## monoclinic Dy₄La₂O₉ (No. 8)
DFT-HSE06 results
remark: 4f levels left out
calculated minimum direct band gap: 5.25 eV

## hexagonal CuRbS (No. 194)
DFT-PBE results
volume: 24 Å3/atom

## rhombohedral TaCuO₃ (No. 167)
DFT-r2SCAN results
volume: 11 Å3/atom

## tetragonal BeCu₂YSi (No. 107)
DFT-PBE results
magnetization M: 0.0 μ_B/atom

## monoclinic USrBa₂O₆ (No. 14)
DFT-r2SCAN results
density: 6.63 g/cm^3
signed distance to the hull of all other phases (positive above): -31 meV/atom
cohesive energy: 6.18 eV/atom

## BaNd2ZnS5 (I4/mcm)
DFT-HSE06 results
remark: 4f levels left out
calculated minimum direct band gap: 2.07 eV

## rhombohedral AlSbTe (No. 146)
DD-r²SCANH with spin-orbit coupling results
calculated energy gap: 2.5 eV

## RhPtAl2 (P21)
DFT-r2SCAN results
heat of formation: -1.0 eV/atom

## Zr3Nb11C4 (P4mm)
DFT-r2SCAN results
volume: 16 Å3/atom

## triclinic Ti₄ScCl₁₀ (No. 1)
r²SCAN+U+rVV10 results
density: 2.88 g/cm^3
signed distance to the hull of all other phases (positive above): 29 meV/atom

## hexagonal NiSr₂Si₃ (No. 191)
DFT-r2SCAN results
magnetization M: 0.0 μ_B/atom

## cubic TlRh₂Li (No. 225)
DFT-r2SCAN results
density: 11.27 g/cm^3
cohesive energy: 3.69 eV/atom
N(EF): 0.582 per eV per atom

## CsCu2F6 (I41/amd)
DFT-r2SCAN results
density: 4.67 g/cm^3
cohesive energy: 3.67 eV/atom
N(EF): 0.134 per eV per atom

## tetragonal Ni₂FeLiSb₂ (No. 122)
DFT-r2SCAN results
volume: 16 Å3/atom

## tetragonal NiMg₂NaH₅ (No. 140)
DFT-r2SCAN results
density: 2.66 g/cm^3
signed distance to the hull of all other phases (positive above): 102 meV/atom
cohesive energy: 2.51 eV/atom

## hexagonal Be₃SrO₄ (No. 190)
G₀W₀@r²SCAN results
smallest direct quasiparticle gap from G0W0 on top of r2SCAN: 6.78 eV
G₀W₀/r²SCAN gap difference Eg(direct) − Eg(fundamental): 0.00 eV